| formula | space group | method | remark | result |
|---|---|---|---|---|
| ScIrZn2 | Pmmn, No. 59 | DFT (r2SCAN) | - | ρλ figure of merit along the worst transport axis 16.9 ×10⁻¹⁶ Ω m² |
| Cd2RhF8 | C2/m, No. 12 | r2SCAN shifted to the HSE06 gap | - | theoretical energy difference ΔE (absorption onset minus band gap) 0.05 eV; photon energy hν at the 10 per micron onset of direct absorption 2.40 eV; linear absorption coefficient (direct transitions, 589 nm) 0.00 per μm; theoretical maximum power conversion efficiency of a 0.5 μm thick solar cell from direct absorption 7.8 % |
| Lu2O2(O2) | C2/m | r2SCAN shifted to the HSE06 gap | - | refractive index at 589 nm at 30° to the c axis 1.90; refractive index n_b at 589 nm 1.91; refractive index at 589 nm in a direction 24° from the a axis 2.06 |
| Li2Pb2CuB4O10 | C2/c | DFT (r2SCAN) | - | hole effective mass along b 27 mₑ; m_h* at 17° from [101] 36 mₑ |
| HoNi4Au | F-43m, No. 216 | DFT (r2SCAN) | 4f levels left out | D(E_F) with spin-orbit interaction 0.86 per eV per atom |
| Ba3In2O5Cl2 | I4/mmm | r2SCAN shifted to the HSE06 gap | - | long-wavelength refractive index 1.92; high-frequency relative permittivity 3.69; index of refraction n for 589 nm light 1.96; double refraction at long wavelengths 0.022; Δn(589 nm) 0.026; Abbe number (ν_d) 30 |
| Cs2KBiCl6 | P21/c, No. 14 | r2SCAN+rVV10 | - | average Bader volume per Cs atom 40.0 Å³; average Bader volume per K atom 20.1 Å³; average Bader volume per Bi atom 19.9 Å³; average Bader volume per Cl atom 36.8 Å³ |
| Sr2RhIrN2 | Pmmm, No. 47 | DFT (r2SCAN) | - | imaginary part of the interband dielectric function at 3 eV 9.3; imaginary part of the interband dielectric function at 5 eV 3.2 |
| ScIrSb | Pnma, No. 62 | DFT (r2SCAN) | - | magnitude of C_Q(Sb) 114 MHz; highest ν_NQR(Sb) 33.5 MHz |
| BaSr2UO6 | Pc, No. 7 | DFT (r2SCAN) | - | theoretical smallest direct gap 2.54 eV; theoretical band-gap energy (incl. SOC) 2.19 eV |
| SrPd2F11 | I4/mcm, No. 140 | DFT (r2SCAN) | - | 4d orbital population per Pd atom (occupied states) 7.4; Pd 4d-band center vs. E_F (occupied states) -3.87 eV; 2p orbital population per F atom (occupied states) 5.5; F 2p-band center vs. E_F (occupied states) -2.46 eV |
| In6GaBi2 | Amm2 | r2SCAN+rVV10 | - | imaginary part of the interband dielectric function at 0.5 eV 155; imaginary part of the interband dielectric function at 0.75 eV 105; imaginary part of the interband dielectric function at 1 eV 76; imaginary part of the interband dielectric function at 1.25 eV 60; imaginary part of the interband dielectric function at 1.5 eV 52; imaginary part of the interband dielectric function at 2 eV 32 |
| Sc2Mg3Cu4 | P-3m1, No. 164 | DFT (r2SCAN) | - | scandium electric field gradient (V_zz) 0.37 ×10²¹ V/m²; asymmetry parameter η of the Sc EFG tensor 0.00; magnitude of C_Q(Sc) 1.97 MHz; highest ν_NQR(Sc) 0.423 MHz |
| Sn3S | Pmm2, No. 25 | hybrid DFT (HSE06) | - | theoretical band-gap energy (incl. SOC) 0.00 eV |
| Ca2SiS8O28 | P21/c | DFT (r2SCAN) | - | 3p orbital population per Si atom (occupied states) 1.0; centroid of the occupied Si 3p PDOS (E_VBM = 0) -8.68 eV; 3p orbital population per S atom (occupied states) 1.3; centroid of the occupied S 3p PDOS (E_VBM = 0) -6.70 eV; 2p orbital population per O atom (occupied states) 4.8; centroid of the occupied O 2p PDOS (E_VBM = 0) -3.36 eV |
| Mg6RhIn | R-3m, No. 166 | DFT (r2SCAN) | - | nearest-neighbour bond length d(Mg–Rh) 2.75 Å; shortest Mg–Mg bond length 2.76 Å; nearest-neighbour bond length d(Mg–In) 3.00 Å |
| TiNiSi-type YbPdSn | - | DFT (r2SCAN) | - | mean net atomic charge of Yb from Bader analysis 1.41 e; mean net atomic charge of Pd from Bader analysis -1.15 e; mean net atomic charge of Sn from Bader analysis -0.26 e |
| VFe4 | I4/m, No. 87 | DFT (r2SCAN) | - | imaginary part of the interband dielectric function at 0.5 eV 47; imaginary part of the interband dielectric function at 0.75 eV 48; imaginary part of the interband dielectric function at 1 eV 40; imaginary part of the interband dielectric function at 1.25 eV 27; imaginary part of the interband dielectric function at 1.5 eV 24; imaginary part of the interband dielectric function at 2 eV 23 |
| Ca2BiInO6 | R-3, No. 148 | DFT (r2SCAN) | - | 5p orbital population per In atom (occupied states) 0.7; centroid of the occupied In 5p PDOS (E_VBM = 0) -2.64 eV; 2p orbital population per O atom (occupied states) 5.1; centroid of the occupied O 2p PDOS (E_VBM = 0) -1.37 eV |
| Mg4Ag15In | P4/mmm | DFT (r2SCAN) | - | average Bader volume per Mg atom 6.2 Å³; average Bader volume per Ag atom 20.7 Å³; average Bader volume per In atom 18.3 Å³ |
| LaCu4Al2 | I4/mmm, No. 139 | DFT (r2SCAN) | - | free-carrier plasma frequency 4.66 eV; root-mean-square Fermi velocity 5.69 ×10⁵ m/s; ρλ 13.8 ×10⁻¹⁶ Ω m²; minimum unscreened plasma frequency 4.47 eV; largest principal plasma frequency 5.02 eV; resistivity–mean free path product along the best axis 11.7 ×10⁻¹⁶ Ω m² |
| BaMgCdCl6 | P-31c, No. 163 | r2SCAN+rVV10 | - | theoretical smallest direct gap 5.07 eV |
| Nb2PtSi2 | C2/m, No. 12 | DFT (r2SCAN) | - | average Bader volume per Nb atom 14.6 Å³; average Bader volume per Pt atom 21.1 Å³; average Bader volume per Si atom 13.6 Å³ |
| Ta4NiB | P4/mcc, No. 124 | DFT (r2SCAN) | - | density of states at the Fermi energy 0.45 per eV per atom |